First-principles data

Compound & System & Theory & Minimum bond distance r_min(Al–Cl) [angstrom] & Maximum Al–Cl bond length [angstrom] & Adsorbate–substrate bond distance d(Al–O) [angstrom] & Δz above the uppermost heavy atom of the adsorbate-free surface [angstrom] \\
\hline
α-cristobalite SiO2(101) with 4.9 Si-H per nm² & Al atom (bonded to 3 Cl, and to O of the surface) of intact adsorbed AlCl3, coverage 0.61 per nm² & r2SCAN+rVV10 & 2.10 & 2.11 & 1.98 & 2.1 \\